First-principles data

| Compound | Symmetry | Case | Theory | Remark | Result |
|---|---|---|---|---|---|
| RuAl₃ | P4₂/mnm | (001)-oriented surface, film 9.8 angstroms in thickness | DFT-LDA | doubtful: it includes the strain energy of another functional's geometry | surface energy 2.33 J/m2 |
| AlIn₃Se₄ | Cm | - | r2SCAN+D3(BJ) | - | mean distance from In to its 4 nearest neighbours 2.668 Å; mean distance from Al to its 4 nearest neighbours 2.512 Å |